Calculated properties

| formula | symmetry | case | functional | remark | result |
|---|---|---|---|---|---|
| tetragonal CoNi<sub>2</sub>Ga<sub>3</sub> intermetallic | P4/mmm, #123 | - | SevenNet-0 (machine-learned potential) | - | Hill shear modulus 29.71 GPa; Young's modulus E in the Hill approximation 83.87 GPa; elastic tensor component C<sub>11</sub> 167.4 GPa; elastic tensor component C<sub>12</sub> 153.6 GPa; elastic tensor component C<sub>13</sub> 150.4 GPa; elastic tensor component C<sub>33</sub> 177.7 GPa |
| cubic tin platinum germanide SnPtGe | F-43m, #216 | (110) surface plane, slab thickness = 6.6 Å | optB88-vdW | - | surface formation energy 0.8 J m⁻² |
| orthorhombic lithium gadolinium oxide LiGdO<sub>2</sub> | Pnma, #62 | (100) surface plane, slab thickness = 11.3 Å | PBEsol | - | average distance from each atom to its closest neighbor 1.966 Å; slab thickness between the outermost nuclei 10.07 Å; minimum atomic pair distance r<sub>min</sub> 1.847 Å |
| orthorhombic CdZn<sub>2</sub>STe<sub>2</sub> | C222, #21 | - | HSE06 | - | calculated energy band gap 0.7 eV |
| Ga3AlPAs3 | Pc | Hg substituting for Al, 1 in 4 | WC | doubtful: it includes the strain energy of another functional's geometry | ΔE<sub>sub</sub> 1.3 eV |
| monoclinic manganese ruthenium bismuth phosphide MnRuBiP<sub>3</sub> | Pm, #6 | - | r2SCAN | - | mean density of states in a window of roughly ±0.4 eV centred on E<sub>F</sub> 0.450 states/eV per atom; mixing energy relative to MnRuP<sub>4</sub> and MnRuBi<sub>4</sub> in the P2/m structure 233.2 meV per atom |
| strontium calcium iodide Sr<sub>2</sub>CaI<sub>6</sub> | - | V<sub>Sr</sub> (q = 0) in a sheet, 45 atoms/cell | HSE06 | - | E<sub>vac</sub> − E<sub>CBM</sub> 6.2 eV |
| Y3Pt8Cu | Cm | neutral Pt vacancy (site 3 of 4), 36-atom cell, from the pure elements | MS-PBEl | doubtful: it includes the strain energy of another functional's geometry | ΔE<sub>f</sub> 2.5 eV |